monoclinic lanthanum yttrium oxide(20-1) (space group Cm) was studied in r²SCAN, where its surface energy per unit area equals 0.81 J/m2.
trigonal Ni3GeSi5 (space group P3m1) was studied in r²SCAN, where its magnetic moment equals 0.00 μ_B/atom.